## non-crystalline HfO$_2$ with 6.7 surface OH groups per square nanometer, reaction [C3H3N2]H* + HfCl4 → [C3H3N2]HfCl3* + HCl at a full inhibitor layer of imidazole (bound by imidazole + OH* → C3H3N2* + H2O; 3.3 per nm²), 1.19 nm² cell, gas at 10 Pa
transition-state theory on ωB97M-V//r2SCAN+rVV10 results
remark: not checked against measurements; an unconfirmed saddle; one patch of a glass that a learned potential made; with estimated vibrations
log10 of the net rate per site in s⁻¹, ignoring competing reactions (150 °C): -14.5
log10 of the net rate per site in s⁻¹, ignoring competing reactions (250 °C): -9.2
log10 of the net rate per site in s⁻¹, ignoring competing reactions (350 °C): -5.7